crystal	space group	case	theory	result
A15 Mo$_3$Ge	-	Rh-on-Mo substitution ($\mathrm{Rh_{Mo}}$), on 1 of 24 sublattice sites	HISS	electronic density of states near the Fermi level (within about 0.4 eV) 0.407 states/eV per atom
tetragonal YPd$_5$Sn	P4/mmm	Sc-on-Y substitution ($\mathrm{Sc_{Y}}$), 25% Sc doping	r²SCAN	electronic density of states near the Fermi level (within about 0.4 eV) 0.207 states/eV per atom
orthorhombic Y$_2$Co$_2$Ga	Cmmm	(100) surface plane, 7.4 Å thick film	PBEsol	theoretical band-gap energy 0.00 eV
monoclinic In$_2$Al$_5$GaSe$_4$S$_4$	Cm	-	r²SCAN+D3(BJ)	cell volume per atom 24.2 A^3/atom
tetragonal Ca$_4$PtAu	P4/mmm	-	PET-OMat-S (machine-learned potential)	Voigt–Reuss–Hill shear modulus 15.60 GPa; Young's modulus (Voigt–Reuss–Hill average) 41.36 GPa; elastic tensor component C$_{11}$ 58.79 GPa; elastic tensor component C$_{12}$ 40.71 GPa; elastic tensor component C$_{13}$ 19.43 GPa; elastic tensor component C$_{33}$ 78.23 GPa
monoclinic Ca$_2$ZnNAs	P2$_1$/m	(010) surface plane, 3.8 Å thick film	N12	IP 2.51 eV
monoclinic ZrS$_3$ (zirconium trisulfide)	P2$_1$/m	atomically thin sheet, 1-layer slab	HSE06+D3	⟨d$_{NN}$⟩ 2.322 Å; height difference Δz between the highest and lowest atoms 5.884 Å; a 3.620 Å; cell parameter along the b axis 5.131 Å
monoclinic Y$_2$NiGe$_2$	C2/m	-	PET-OMat-S (machine-learned potential)	Debye temperature Θ$_D$ from the average sound velocity 350.9 K